ZnK4As2 [R-3m, rhombohedral], Ba replacing K, on the 6c site with fractional coordinates (0, 0, 0.21) by HSE06 hybrid DFT => transition level above valence band (+1/0) 1.37 eV, transition level below conduction band (+1/0) 0.06 eV
InLaS3 [Pnma, orthorhombic], Mg replacing La by r2SCAN with HSE06 band edges => transition level above valence band (+1/-1) 0.83 eV, transition level below conduction band (+1/-1) 0.96 eV
HfKS2F [P21/m, monoclinic], S self-interstitial by HSE06 hybrid DFT => transition level above valence band (+2/0) 0.50 eV, transition level below conduction band (+2/0) 2.25 eV
TaAgS3 [Cmcm, orthorhombic], S vacancy, Wyckoff site 8f, x = 0, y = 0.33, z = 0.57 by HSE06 hybrid DFT (remark: further charges may be stable) => transition level above valence band (+2/+1) 0.28 eV, transition level below conduction band (+2/+1) 0.11 eV, transition level above valence band (+1/0) 0.36 eV, transition level below conduction band (+1/0) 0.03 eV
delafossite CuYO2 [R-3m, rhombohedral], Mg replacing Cu by HSE06 hybrid DFT (remark: further charges may be stable) => transition level above valence band (+1/0) 2.59 eV, transition level below conduction band (+1/0) 1.33 eV, transition level above valence band (0/-1) 2.87 eV, transition level below conduction band (0/-1) 1.05 eV, transition level above valence band (-1/-3) 3.74 eV, transition level below conduction band (-1/-3) 0.17 eV
monoclinic hafnia, complex of Ca replacing Hf and Ta replacing Hf by PBE0 (remark: the host may rearrange around Ca_Hf–Ta_Hf(+1)) => transition level above valence band (+1/-1) 1.36 eV
hexagonal La2O3 [P-3m1], Al on La's site next to Ge on La's site by r2SCAN meta-GGA => transition level above valence band (+1/-1) 2.32 eV, transition level above valence band (-1/-3) 3.78 eV
Pb4O8BP [P21/c, monoclinic], P vacancy by HSE06 hybrid DFT => transition level above valence band (0/-1) 1.61 eV, transition level below conduction band (0/-1) 2.30 eV, transition level above valence band (-1/-4) 1.92 eV, transition level below conduction band (-1/-4) 1.99 eV, transition level above valence band (-4/-5) 1.98 eV, transition level below conduction band (-4/-5) 1.93 eV